Calculated properties

crystal & symmetry & case & method & result & experiment \\
\hline
Zr2AuB2 & No. 65 & - & r2SCAN meta-GGA & interband imaginary permittivity ε″ at 0.5 eV 29; interband imaginary permittivity ε″ at 0.75 eV 25; interband imaginary permittivity ε″ at 1 eV 22; interband imaginary permittivity ε″ at 1.25 eV 17; interband imaginary permittivity ε″ at 1.5 eV 13; interband imaginary permittivity ε″ at 2 eV 11 & - \\
Na2Pd2US4 & No. 12 & - & HSE06 hybrid DFT & computed Eg (direct) 0.33 eV & - \\
ZrSnO3 & No. 148 & - & r2SCAN + SOC & magnitude of the valence-band spin splitting 0.00 meV; coefficient α of the SOC-induced valence-band spin splitting 0.00 eV Å; spin splitting of the conduction band 0.00 meV; linear spin-splitting coefficient of the conduction band 0.00 eV Å & - \\
CrNi2Si3 & No. 26 & - & r2SCAN meta-GGA & elastic constant C44 100 GPa; elastic constant C55 162 GPa; elastic constant C66 151 GPa & - \\
LaNi2Ge & No. 166 & - & r2SCAN meta-GGA & number of 5d electrons per lanthanum atom in filled states 2.2; occupied La 5d band center relative to the Fermi level -2.42 eV; number of 4f electrons per lanthanum atom in filled states 0.2; occupied La 4f band center relative to the Fermi level -1.72 eV; number of 3d electrons per nickel atom in filled states 8.9; occupied Ni 3d band center relative to the Fermi level -2.03 eV & - \\
SnTe3 & Cmcm & - & r2SCAN+rVV10 & mean atomic volume 32 Å³/atom & - \\
Ba3LaTe4 & No. 65 & - & r2SCAN+rVV10 & density of states at the Fermi level with spin-orbit coupling 0.32 per eV per atom & - \\
Y2Pd5Zn2In & No. 127 & - & r2SCAN meta-GGA & interband imaginary permittivity ε″ at 3 eV 9.7; interband imaginary permittivity ε″ at 5 eV 7.7 & - \\
Ca5(PO4)3Cl & P63/m & - & r2SCAN meta-GGA & hydrostatic pressure coefficient of the energy gap 51.7 meV/GPa; computed band-gap deformation potential dE_g/d ln V -3.84 eV; computed volume deformation potential of the minimum direct band gap -3.79 eV; bulk modulus B 74.3 GPa & Ca5(PO4)3Cl (chlorapatite): bulk modulus = 93 GPa \\
C7H12ClCuN5O6 & No. 2 & - & HSE06 hybrid DFT & computed electronic band gap 3.2 eV & - \\
Ag2CuInSe4 & I-42m & - & r2SCAN meta-GGA & lightness in the CIE L*a*b* color space 60; CIELAB a* (+ red, − green) -1; colour coordinate b* -4; CIELAB chroma C* 4 & - \\
BaAu2ZnSn & No. 119 & - & r2SCAN meta-GGA & ρλ product along the least favorable axis 31.9 ×10⁻¹⁶ Ω m² & - \\
Bi16O25 & No. 121 & - & r2SCAN meta-GGA & mean Bi Bader volume 20.0 Å³; mean O Bader volume 14.5 Å³ & - \\
Ni4Rh3Ir2 & No. 12 & - & r2SCAN meta-GGA & mean Ni Bader volume 10.6 Å³; mean Rh Bader volume 14.0 Å³; mean Ir Bader volume 15.0 Å³ & - \\
SbI2F6 & P-1 & 121Sb Mössbauer spectrum & r2SCAN+rVV10 & chemical isomer shift of antimony with respect to InSb 9.88 mm/s; Sb quadrupole interaction eQV_zz -1.02 mm/s; principal EFG component Vzz at the Sb site 2.33 ×10²¹ V/m²; asymmetry parameter η of the Sb EFG tensor 0.68 & - \\
MgNi4B4 & No. 86 & - & r2SCAN meta-GGA & mean Mg Bader volume 5.9 Å³; mean Ni Bader volume 11.2 Å³; mean B Bader volume 9.5 Å³ & - \\
Ac2MgCrO6 & No. 14 & - & r2SCAN+U & principal EFG component Vzz at the Mg site -0.70 ×10²¹ V/m²; asymmetry parameter η of the Mg EFG tensor 0.80; magnitude of CQ(Mg) 3.35 MHz; highest NQR transition frequency for Mg 0.917 MHz; principal EFG component Vzz at the Cr site -9.19 ×10²¹ V/m²; asymmetry parameter η of the Cr EFG tensor 0.11 & - \\
Rb4Y3ScTe8 & R-3m & - & r2SCAN+rVV10 & number of 4p electrons per rubidium atom in filled states 6.0; mean energy of the filled rubidium 4p states measured from the valence band edge -11.29 eV; number of 4d electrons per yttrium atom in filled states 1.8; number of 3d electrons per scandium atom in filled states 1.6; mean energy of the filled scandium 3d states measured from the valence band edge -1.83 eV; number of 5s electrons per tellurium atom in filled states 1.7 & - \\
Ba2Zn15In2 & No. 166 & - & r2SCAN meta-GGA & lightness in the CIE L*a*b* color space 89; CIELAB a* (+ red, − green) 1; colour coordinate b* -1; CIELAB chroma C* 1 & - \\
LaCu3 & No. 166 & - & r2SCAN meta-GGA & mean atomic volume 19 Å³/atom & - \\
NaZnGaF6 & No. 163 & - & r2SCAN meta-GGA & electron effective mass in the ab plane 0.54 m_e; electron mass parallel to the c-axis 0.65 m_e & - \\
Ge3As4 & P-43m & - & r2SCAN meta-GGA & shear modulus 35.6 GPa; elastic modulus (E) 88.0 GPa; Poisson ratio (ν) 0.23; ρ 5.27 g/cm³; bulk modulus B 55.3 GPa; universal elastic anisotropy (AU) 0.27 & - \\
NiPtTe2 & No. 160 & - & r2SCAN+rVV10 & average Bader charge of Ni 0.12 e; average Bader charge of Pt -0.53 e; average Bader charge of Te 0.21 e & - \\
FeIn(AsO4)2 & No. 119 & - & HSE06 hybrid DFT & computed Eg (direct) 3.90 eV & - \\
Na4Sn2Si3O12 & No. 167 & - & r2SCAN meta-GGA & energy above hull (E_hull) 5 meV/atom; cohesive energy of the solid 5.25 eV atom⁻¹; ρ 3.88 g/cm³; energy of formation including the spin-orbit interaction -2.438 eV atom⁻¹ & - \\
Ca2Ni2Ge & No. 15 & - & r2SCAN meta-GGA & magnitude of CQ(Ni) 13.8 MHz; highest NQR transition frequency for Ni 7.79 MHz; principal EFG component Vzz at the Ge site -5.34 ×10²¹ V/m²; asymmetry parameter η of the Ge EFG tensor 0.35; magnitude of CQ(Ge) 25.3 MHz; highest NQR transition frequency for Ge 4.17 MHz & - \\
C15H15N5O3Zn & No. 2 & - & HSE06 hybrid DFT & computed electronic band gap 3.4 eV & - \\
MgHf2Ir3 & No. 123 & - & r2SCAN meta-GGA & ρλ product along the least favorable axis 30.6 ×10⁻¹⁶ Ω m² & - \\
Si & No. 12 & - & r2SCAN meta-GGA & elastic constant C46 -6.4 GPa & - \\
Na2Ni2PtO6 & No. 12 & - & HSE06 hybrid DFT & largest sphere-integrated Ni moment magnitude 0.91 μ_B; largest sphere-integrated O moment magnitude 0.11 μ_B & - \\
Ru3Rh5 & Pmm2 & 99Ru Mössbauer spectrum & r2SCAN meta-GGA & average isomer shift relative to Ru metal -0.01 mm/s & - \\
LaYCo6 & No. 160 & - & HSE06 hybrid DFT & computed electronic band gap 0.0 eV & - \\